First-principles data

Q: What does LDA (VWN) give for tetragonal Al2As3Ga in I-4m2?
A: The calculated VBM–CBM gap is 1.22 eV.

Task: estimate the HSE06 hybrid DFT result for trigonal GaN2Sc in P3m1.
Answer: calculated VBM–CBM gap 3.29 eV

Task: estimate the r²SCAN+rVV10 result for monoclinic F8GePb in C2/m (with the lattice vectors of SnGeF8).
Answer: calculated VBM–CBM gap 2.98 eV

Q: What does GW (G0W0@PBE) give for rock-salt lithium bromide (at 6 GPa)?
A: The calculated VBM–CBM gap is 7.75 eV.
Experimentally, LiBr (NaCl structure, Fm-3m) at ambient pressure has a band gap of 7.95 eV.

Q: What does HSEsol give for CdO in Fm-3m?
A: The calculated VBM–CBM gap is 0.70 eV.
In the lab, CdO (Fm-3m) shows an optical gap of 2.1 eV (mostly optical gaps, may exceed electronic gap).

Task: estimate the PBE0@PBE result for cubic Li8OS3 in Pm-3m (biaxial ε∥ = +0.75%, (001) plane).
Answer: calculated VBM–CBM gap 4.70 eV

Task: estimate the r2SCAN meta-GGA result for tetragonal C2HfN3Zr4 in I4/mmm.
Answer: calculated VBM–CBM gap 0.00 eV

Task: estimate the DFT (PBE) result for cubic K2O6SbTa in Fm-3m (at 9 GPa).
Answer: calculated VBM–CBM gap 2.85 eV